Calculated properties

Calculations on the reaction O-[C4H12NSi]* + Hf(NMe2)4 → O-Hf(NMe2)3* + [C4H12NSi]NMe2 (Hf(NMe2)4 = tetrakis(dimethylamido)hafnium) at a full inhibitor layer of bis(dimethylamino)dimethylsilane (bound by SiMe2(NMe2)2 + H* → SiC4H12N* + C2H7N; 0.7 per nm²) on methylated amorphous SiO2 with 2.8 Si-CH3/nm² and 1.4 OH/nm² (model of SiOCH) (surface cell area 1.45 nm², p = 10 Pa) with transition-state theory on ωB97M-V//r2SCAN+rVV10 (remark: not checked against measurements; one patch of a glass that a learned potential made; the slab may have a lower form; with estimated vibrations) yield a log10[k(250 °C)/s⁻¹] for the adsorbed precursor state reacting of -9.6.
With transition-state theory on rev-vdW-DF2//r2SCAN+rVV10, we obtain for the reaction N-H* + HfCl4 → N-HfCl3* + HCl at a full inhibitor layer of benzotriazole (bound by benzotriazole + NH2* → C6H4N3* + NH3; 3.4 per nm²) on amorphous Si3N4 with 4.3 NH2 and 4.3 NH per nm² (1.16 nm² cell, gas at 10 Pa) (remark: not checked against measurements; from a constrained structure, not a true saddle; its edge-sharing tetrahedra may be unusually reactive; one patch of a glass that a learned potential made; the slab has a lower form; with estimated vibrations) a log10[k(250 °C)/s⁻¹] for the adsorbed precursor state reacting of -7.5.
Calculations on the reaction iPrOH → OiPr* + H* (by O-H scission; iPrOH = isopropanol) on amorphous Al2O3 with 7.2 OH per nm² (1.11 nm² cell, gas at 10 Pa) with transition-state theory on ωB97M-V//r2SCAN+rVV10 (remark: r2SCAN+rVV10 missed its lab check on sticking probabilities; one patch of a glass that a learned potential made; the slab has a lower form; with estimated vibrations) yield a log10[k(250 °C)/s⁻¹] for the adsorbed precursor state reacting of 6.7.
Calculations on the reaction [C6H5N]H* + RuCp2 → [C6H5N]Ru(C5H5)* + CpH (RuCp2 = bis(cyclopentadienyl)ruthenium) at a full inhibitor layer of aniline (bound by aniline → C6H6N* + ½ H2; 1.9 per nm²) on clean ruthenium (0001) surface (surface cell area 1.57 nm², p = 10 Pa) with transition-state theory on optB88-vdW//r2SCAN+rVV10 (remark: not checked against measurements; with estimated vibrations) yield a log10[k(250 °C)/s⁻¹] for the adsorbed precursor state reacting of -10.1.
With transition-state theory on optB88-vdW//r2SCAN+rVV10, we obtain for the reaction HfCl4 → HfCl3* + Cl* on amorphous HfO2 surface with an OH density of 6.7 nm⁻² (surface cell area 1.19 nm², p = 10 Pa) (remark: r2SCAN+rVV10 missed its lab check on sticking probabilities; one patch of a glass that a learned potential made) a log10[k(250 °C)/s⁻¹] for the adsorbed precursor state reacting of 6.0.
With transition-state theory on optB88-vdW//r2SCAN+rVV10, we obtain for the reaction EtOH → C2H5O* + H* (by C-H scission; EtOH = ethanol) on clean tungsten (110) surface (surface cell area 1.13 nm², p = 10 Pa) (remark: r2SCAN+rVV10 missed its lab check on sticking probabilities; with estimated vibrations) a log10[k(250 °C)/s⁻¹] for the adsorbed precursor state reacting of 6.6.